| Compound | Space group | Method | Average interband dielectric loss factor ε″ over the 800–2500 nm band |
|---|---|---|---|
| orthorhombic Sc2HfP | Cmcm | r2SCAN meta-GGA | 25 |
| orthorhombic MgZr3O | Cmcm | r2SCAN meta-GGA | 29 |
| TiCo4Ga3 | I4/mmm | r2SCAN meta-GGA | 17 |
| MgPtZn2 | I4/mmm | r2SCAN meta-GGA | 11 |
| CaNiAl6 | P4/mmm | r2SCAN meta-GGA | 25 |
| monoclinic Sr3Mg2Bi4 | C2/m | r2SCAN+rVV10 | 12 |
| tetragonal Zr3Al2 | P4_2/mnm | r2SCAN meta-GGA | 32 |
| monoclinic LaRuGa2 | P2_1/m | r2SCAN meta-GGA | 33 |
| orthorhombic Dy3Ag4Sn4 | Immm | r2SCAN meta-GGA | 21 |
| Hf3Zn2Al3 | Cmcm | r2SCAN meta-GGA | 37 |
| orthorhombic BaPt3GeSi | Cmcm | r2SCAN meta-GGA | 18 |
| monoclinic La2Ni2InAl | Cm | r2SCAN meta-GGA | 32 |